First-principles data

We ran DFT (PBE) on a Ga_As⁰ center in GaAs (32-atom simulation cell, Ga-rich chemical potentials) (remark: doubtful: it includes the strain energy of another functional's geometry) and found that its formation enthalpy is 1.47 eV.
We ran r2SCAN meta-GGA on a V_Si⁰ center (site 2 of 2) in Sn₃GeSi₂N₈ (Pm) (28-atom simulation cell, with respect to the elemental phases) (remark: doubtful: it includes the strain energy of another functional's geometry) and found that its formation enthalpy is 10.83 eV.